{"compound": "decomposition of adsorbed BH2N(C(CH3)(NCH(CH3)2))(CH(CH3)2) to adsorbed BHN(C(CH3)(NCH(CH3)2))(CH(CH3)2) and adsorbed H on Co(0001)", "method": "harmonic transition-state theory on RPBE//rev-vdW-DF2", "remark": "the reactant is unbound in this method, so this means little", "log10 of the forward rate constant in s⁻¹ (200 °C)": 4.1, "log10 of the forward rate constant in s⁻¹ (300 °C)": 5.5, "log10 of the forward rate constant in s⁻¹ (400 °C)": 6.6}
{"compound": "PH* → H* + P* on Al/Rh-terminated RhAl(110)", "method": "optB88-vdW//rev-vdW-DF2", "remark": "the same calculation in rev-vdW-DF2 missed its lab check", "activation barrier from the adsorbed reactant [eV]": 0.28}
{"compound": "aqueous conversion of [Bi(C2H5O7P2)(OH)(H2O)4]⁻ (distorted pentagonal bipyramidal, singlet, ligand bound by 2 phosphoryl O, protonated at alcohol O and phosphoryl O) to [Bi(C2H5O7P2)(OH)(H2O)2]⁻ (octahedral, singlet, ligand bound by 1 alcohol OH and 2 phosphoryl O, protonated at coordinated alcohol O and phosphoryl O)", "system": "balanced by liquid water; ligand, in any protonation state: 1-hydroxyethane-1,1-diphosphonate", "method": "LC-ωPBE-D3(BJ)/SMD//B3LYP-D4 with no outer waters", "remark": "not checked against measurements", "standard Gibbs energy change at 25 °C [kJ/mol]": -3.5}
{"compound": "4H-SiC", "space_group": "No. 186", "system": "Co_{i}, 4H polytype, charge 0, spin 1/2, about Cs symmetry, nucleus: Si with 4 C at 1.86 to 1.98 Å and 1 Co at 2.24 Å, 2.24 Å from the atom with the most spin", "method": "r²SCAN on HSE06 geometries", "remark": "this charge is never the stable one; the isotropic part lacks core polarization", "isotropic ²⁹Si hyperfine coupling a [MHz]": 12.1, "axial ²⁹Si hyperfine coupling b (A∥ = a + 2b) [MHz]": -0.22}
{"compound": "pair of neutral V and Ta atoms in vacuum", "system": "b = 0 trajectory on the lowest electronic state found, as a function of relative translational energy", "method": "scalar-relativistic MP2", "remark": "not checked against measurements; lacks spin-orbit coupling, which matters here; far from CCSD(T), as second order isn't enough", "distance of closest approach (at 10 eV) [Å]": 1.351, "distance of closest approach (at 30 eV) [Å]": 1.224}
{"compound": "Ga2O3 in the amorphous phase", "system": "O atom (bonded to 3 Ga; 2.27 Å from the defect) at interstitial H (charge -1; as H on metal; nearest metals Ga at 1.6 Å, Ga at 2.3 Å, Ga at 2.6 Å, Ga at 2.7 Å and Ga at 3.1 Å)", "method": "HSE06 on r²SCAN geometries", "remark": "such values missed their lab check; a learned potential made the glass; usually not the lowest form at this charge; includes a lasting rearrangement of the glass", "quadrupole coupling C_Q of ¹⁷O [MHz]": 6.03}
{"compound": "antipolar orthorhombic Pbca Hf0.5Zr0.5O2", "system": "Hf16Zr16O64 SQS supercell, one configuration, matched to the polar phase's (111) plane at +1% biaxial strain, own lowest-energy orientation", "method": "DFT (r2SCAN)", "remark": "not checked against measurements", "shortest edge of the pseudocubic cell [Å]": 5.057, "middle edge of the pseudocubic cell [Å]": 5.099, "longest edge of the pseudocubic cell [Å]": 5.276}
{"compound": "hcp Ru(0001) / B20 RhSi(001) junction", "system": "layers listed bottom to top, 14:4 commensurate supercell, up to 0.5% strain, close-packed directions misaligned by 9° between successive crystals", "method": "DFT-PBEsol", "remark": "the same calculation in r2SCAN missed its lab check; an idealized interface", "work of adhesion (between the lower Ru and the upper RhSi) [J/m²]": 3.74}